{"compound": "ZnAu₂GeTe₄", "space_group": "I4̄", "method": "PBEsol", "lowest optical phonon at the zone centre (negative if imaginary) [cm⁻¹]": 23.83}
{"compound": "TlSrCsCl₆", "space_group": "P312", "method": "PBEsol", "calculated band gap [eV]": 2.66}
{"compound": "MoTiC₂", "space_group": "R3m", "method": "SevenNet-0 (machine-learned potential)", "volume [Å³/atom]": 10.5}
{"compound": "Nb₂H", "space_group": "C2/m", "method": "PBEsol", "density of states within about 0.2 eV of the Fermi level [states/eV per atom]": 0.566, "mean Fermi velocity [10⁵ m/s]": 4.986, "shear modulus (Hill average) [GPa]": 50.57, "Young's modulus (Hill average) [GPa]": 139.7, "Drude plasma energy (mean over directions) [eV]": 6.417, "resistivity times mean free path, ρλ (mean over directions) [10⁻¹⁶ Ω m²]": 7.897}
{"compound": "Ag₂CaTe₂", "space_group": "P3̄m1", "method": "PBEsol+D3(BJ)", "mean electron effective mass [m_e]": 0.13}
{"compound": "Ni₂AlFe₃", "space_group": "P3m1", "method": "PBEsol+SOC", "density of states within about 0.2 eV of the Fermi level [states/eV per atom]": 1.038, "largest spin moment on one atom [μB]": 2.588, "largest orbital moment on one atom, in size [μB]": 0.094}
{"compound": "ordered Ga₀.₂₅Al₀.₆₂₅In₀.₁₂₅N", "space_group": "Pm", "method": "optB86b-vdW", "mean electron effective mass [m_e]": 0.26}
{"compound": "Fe₂MnGe₃", "space_group": "Cmmm", "method": "r2SCAN", "remark": "without LO-TO splitting", "highest zone-center phonon frequency [cm-1]": 314}